Computed values

Compound	Functional	Nearest-neighbour C_ads–Ru_surf distance [Å]	C-C bond length of the adsorbed species [Å]	Adsorbate C–H bond length [Å]
CCHCHC/Ru(10-11)	rev-vdW-DF2	2.07	1.44	1.09